Calculated properties

DFT-r2SCAN gives ZrNbN2 (#187) (+1.5% equibiaxial strain in (0001)) an atomic volume of 11.5 Å³/atom.
r2SCAN+rVV10 gives Na3V6N11 (#100) (at p = 2.5 GPa) an atomic volume of 13.1 Å³/atom.
PET-MAD-S 1.6 (machine-learned potential) predicts that Al2Ga2PSb3 (#38) (at p = 1.5 GPa) has an atomic volume of 26.2 Å³/atom.
rVV10 gives Sn4NF4Cl (#8) an atomic volume of 22.0 Å³/atom.